Calculated properties

AlSF [No. 156] by HSE06+BSE → binding energy of the lowest direct exciton 1.056 eV, energy of the lowest bright exciton 4.999 eV, refractive index at 589 nm with excitons 2.016
Fr2AgScBr2Cl4 [No. 139] by HSE06+BSE → binding energy of the lowest direct exciton 0.981 eV, energy of the lowest bright exciton 3.518 eV, refractive index at 589 nm with excitons 1.983
LiScCl4 [P2/m] by HSE06+BSE → binding energy of the lowest direct exciton 1.411 eV, energy of the lowest bright exciton 3.633 eV, refractive index at 589 nm with excitons 1.916
K2LiInCl6 [No. 164] by HSE06+BSE → binding energy of the lowest direct exciton 1.179 eV, refractive index at 589 nm with excitons 1.823